- indium(III) antimonide (InSb) (Pa-3), (001) surface plane, 4.0 Å slab: r²SCAN surface energy 0.27 J m-2
- ordered Ge0.5Si0.5O2(010) (Cmmm), 9.3 Å slab: SevenNet-0 (machine-learned potential) surface energy 1.02 J m-2
- ordered Mg0.5Zn0.5O(100) (Pmn21), 6.5 Å slab: rigid-ion Morse (force field) surface energy 1.27 J m-2
- brannerite-type cadmium metavanadate(010) (C2/m), 3.5 Å slab: PBE (remark: doubtful: it includes the strain energy of another functional's geometry) surface energy 0.43 J m-2